First-principles data

InWO4 (Cmmm) / HSE06 / E<sub>form</sub> -1.8 eV/atom
PrUTe<sub>6</sub> (Amm2, orthorhombic) / r²SCAN+D4 / E<sub>form</sub> -1.0 eV/atom
Ca<sub>3</sub>WO<sub>6</sub> (R-3, rhombohedral) / r²SCAN+rVV10 / E<sub>form</sub> -3.1 eV/atom; vs expt.: Ca3WO6 (P21/c): formation enthalpy = -2930.5 kJ/mol, or -3.0372 eV/atom (298 K)
Hg<sub>4</sub>Zn<sub>8</sub>O<sub>11</sub>(OH) (P1, triclinic), ISPIN = 1 / r²SCAN / E<sub>form</sub> -1.1 eV/atom
Ga3Se4 (R-3m) / r²SCAN+rVV10 / E<sub>form</sub> -0.5 eV/atom
Ni<sub>7</sub>Pt (Fm-3m, cubic) / r²SCAN / E<sub>form</sub> 0.0 eV/atom
W<sub>31</sub>Rh (Fm-3m, cubic) / r²SCAN / E<sub>form</sub> 0.0 eV/atom
Pd<sub>5</sub>HgSb (P4/mmm, tetragonal) / r²SCAN / E<sub>form</sub> -0.3 eV/atom